DFT results

When Zr4CrCa23O32 (P2/m) is calculated with r²SCAN0, the enthalpy of formation is -3.29 eV/atom.
When the (110) surface plane of Cu3BaO4 (Cmmm) (sites: 1) is calculated with the study of adsorption in the RPA (on RPBE's orbitals and r²SCAN's structures), the H adsorption energy (RPA) is -1.29 eV.
We ran HSE06 on Ag8Ga7CrO16 (R-3m) and found that its crystal density is 7.15 g/cc and its energy above the lowest-energy combination of other phases is 1 meV atom⁻¹.
When interstitial Co (Co_i) in WSeS (P-3m1) is calculated with the study of a defect in HSE06 (with r²SCAN+rVV10's lattice and size correction), the depth of the defect donor level from the conduction band edge (HSE06 hybrid functional) is 0.19 eV and the deepest defect energy level above the VBM or below the CBM, whichever is closer (DFT-HSE06) is 0.19 eV.